Simulation summary

Compound & Symmetry & Case & Functional & Remark & Result \\
\hline
HfZr3S4Se4 & P3m1 & neutral Se vacancy (next to 1 Hf and 2 Zr), 36-atom cell, from the pure elements & HSE06+D3(BJ) & doubtful: it includes the strain energy of another functional's geometry & energy of formation 3.85 eV \\
(110) In$_5$TiZr$_4$ surface & No. 123 & 6.5 Å thick & r²SCAN+SOC & doubtful: it includes the strain energy of another functional's geometry & specific surface energy 1.36 J m⁻² \\
(100) FeRuSi surface & No. 63 & 5.7 Å thick & PBEsol+DMFT & - & largest lasting magnetic moment of any d shell in the paramagnetic regime 2.260 Bohr magnetons; largest instantaneous d-electron local moment 2.590 Bohr magnetons \\
wolframite InTaO4 & P2/c & P substituting for O (next to 1 In and 2 Ta), 3.12% P & N12 & - & total spin magnetic moment of the cell 1 Bohr magnetons; largest local magnetic moment (spin contribution) 0.320 Bohr magnetons \\
Ca$_8$Sb$_5$Te & No. 82 & neutral antimony monovacancy (site 1 of 2), supercell of 28 atoms & GGA-PBEsol & doubtful: the average over energy may be far from the value at the Fermi level itself, and can even change the other way & DOS within ~0.4 eV of E$_F$ 0.111 states/eV per atom \\
Co$_3$Si & No. 194 & molybdenum substitutional on cobalt, substituted fraction x = 1/18 & GGA-PBEsol & - & energy of substitution 0.53 eV \\
(010) Pt$_5$Mo surface & No. 65 & 11.8 Å thick & EAM (force field) & - & specific surface energy 2.12 J m⁻² \\
InGaSb2 & Pmc21 & (110) surface, 15.4 Å film & SCAN+rVV10 & - & E$_{vac}$ − E$_{VBM}$ 4.58 eV \\
Mo$_2$S$_2$SeTe & - & bromine substitutional on selenium in a sheet, substituted fraction x = 1/6 & HSE & doubtful & E$_{vac}$ − E$_{VBM}$ 4.39 eV \\
CaSrBa$_2$Te$_4$ & No. 10 & arsenic substitutional on tellurium (next to 3 Ba, 2 Ca and 1 Sr), 4.17% As substitution & r²SCAN & - & total spin magnetic moment of the cell 1 Bohr magnetons; largest local magnetic moment (spin contribution) 0.598 Bohr magnetons \\
(11$\bar{2}$0) CdPb$_2$STe$_2$ surface & No. 164 & 13.0 Å thick & optB86b-vdW & doubtful: the cells may differ in a second way, such as a distortion that only some of them made, so their differences needn't come from the stated change & theoretical VBM–CBM gap 0.84 eV \\
Sc$_{10}$Sb$_3$As$_3$ & No. 189 & neutral interstitial antimony, supercell of 32 atoms & HSE12s & - & DOS within ~0.4 eV of E$_F$ 0.609 states/eV per atom \\
RhClI$_2$ & No. 12 & nanosheet, 2 monolayers & HSE06+D3 & - & theoretical direct gap E$_g$,dir 2.285 eV; hole effective mass (harmonic mean over directions) 1.950 m_0 \\
L12 Pt3Ag & Pm-3m & Ir substituting for Pt, 1 in 24 & r²SCAN & - & a 3.965 Å; doped-site bond distance d$_{avg}$, averaged over the 12 nearest neighbours 2.785 Å; volume change per atom -0.189 % \\
TiRbCs$_2$F$_6$ & No. 87 & sulfur substitutional on fluorine (6-fold site), substituted fraction x = 1/18 & r²SCAN & - & a 6.578 Å; c 9.705 Å; d$_{avg}$ (doped site to nearest atom) 2.261 Å; volume change per atom 4.956 % \\
NiPdFeCo & No. 10 & - & r²SCAN & - & V/N 12.3 A^3/atom \\
Rb2KAt3 & P-3m1 & (11-20) facet, 7.8 Å thick film & GGA-PBEsol & - & E$_{vac}$ − E$_{VBM}$ 4.92 eV \\
NiPdGeSi & No. 31 & - & GGA-PBEsol & - & V/N 13.9 A^3/atom \\
PdTi$_2$Si$_2$ & No. 127 & neutral titanium monovacancy, supercell of 30 atoms & GGA-PBEsol & - & DOS within ~0.4 eV of E$_F$ 0.612 states/eV per atom \\
Al$_3$Pd$_5$ & No. 55 & - & rMS-RPBEl & - & DOS within ~0.4 eV of E$_F$ 0.327 states/eV per atom \\
SnPbPo$_2$ & No. 166 & - & HSE & doubtful: the gap is so narrow that the bands may be inverted & hole effective mass (harmonic mean over directions) 0.066 m_0 \\
W$_5$NbTa$_4$ & No. 123 & - & HSE & doubtful: it includes the strain energy of another functional's geometry & formation energy from the elements -0.08 eV atom⁻¹ \\
Bi$_2$AuRb$_2$Cs$_3$ & No. 166 & - & GGA-PBEsol & - & hole effective mass (harmonic mean over directions) 0.857 m_0; G$_{Hill}$ 6.17 GPa; E$_{Hill}$ 16.10 GPa; elastic tensor component C$_{11}$ 26.27 GPa; elastic tensor component C$_{12}$ 10.94 GPa \\
Ba$_2$SeTe & No. 59 & chlorine substitutional on selenium, substituted fraction x = 1/8 & GGA-PBEsol & doubtful & energy of substitution -0.18 eV \\
(100) AuAsO$_4$ surface & No. 82 & 15.1 Å thick & GGA-PBEsol & - & specific surface energy 0.32 J m⁻² \\
(100) LiNa$_2$PSe$_4$ surface & No. 82 & 10.7 Å thick & GGA-PBEsol & - & theoretical direct gap E$_g$,dir 1.485 eV \\
(001) CoMg$_4$ surface & No. 15 & 3.9 Å thick & GGA-PBEsol & - & work function Φ 3.49 eV \\
Hf$_4$S$_7$Se & No. 8 & nanosheet, 2 monolayers & HSE06+D3(BJ) & - & theoretical direct gap E$_g$,dir 1.852 eV; hole effective mass (harmonic mean over directions) 0.254 m_0 \\
RuLa$_2$NaO$_6$ & No. 14 & strontium substitutional on lanthanum, substituted fraction x = 1/8 & PBEsol+DMFT & not the ground state & largest lasting magnetic moment of any d shell in the paramagnetic regime 2.166 Bohr magnetons; largest instantaneous d-electron local moment 2.542 Bohr magnetons \\
BaCaPdO3 & C2/c & - & GGA-PBEsol & doubtful: the cell and its end members may not have kept one structure & ΔE$_{mix}$ vs. Immm Ba$_2$PdO$_3$ and Immm Ca$_2$PdO$_3$ 70.48 meV/atom \\
Nb$_4$Ta$_2$As$_3$P$_3$ & No. 8 & neutral tantalum monovacancy (next to 2 As and 4 P), supercell of 36 atoms & HSE12 & - & DOS within ~0.4 eV of E$_F$ 0.239 states/eV per atom \\
(100) FeSnMgF$_6$ surface & No. 5 & 7.9 Å thick & GGA-PBEsol & - & largest local magnetic moment (spin contribution) 3.421 Bohr magnetons \\